(010) MgCdZnTe₃ surface [No. 44], 6.7 Å thick film; PBEsol; electron affinity χ: 3.6 eV
(010) LiO₃ surface [No. 44], 7.5 Å thick film; r2SCAN; electronic density of states near the Fermi level (within about 0.2 eV): 0.196 states/eV per atom
Ca₃Cu₄ [No. 148], neutral Ca self-interstitial (Caᵢ), cell size N_atoms = 28; r2SCAN (remark: doubtful: the cell, or its vacuum, may be too small for this result); electronic density of states near the Fermi level (within about 0.4 eV): 0.493 states/eV per atom
(001) YbPdZn surface [No. 62], 3.9 Å thick film; PBEsol (remark: doubtful: the average over energy may be far from the value at the Fermi level itself, and can even change the other way); electronic density of states near the Fermi level (within about 0.2 eV): 7.897 states/eV per atom
(112̄0) InGa₂BAs₄ surface [No. 160], 9.8 Å thick film; PBEsol; electron affinity χ: 4.3 eV
Rb₂GeClBr₃ [No. 71]; vdW-DF2; Debye temperature ΘD from the average sound velocity: 148.1 K
Ti₂CrRh₂CoAl₂ [No. 115], Ru incorporated on the Rh sublattice (Ru_Rh) (site 1 of 2), on 1 of 8 sublattice sites; r2SCAN; energy of substitution: 0.1 eV
Mn2Pd3Au6 [C2/m], (100) surface, 8.6 Å film; optB86b-vdW (remark: doubtful: it includes the strain energy of another functional's geometry); surface energy σ: 1.6 J/m2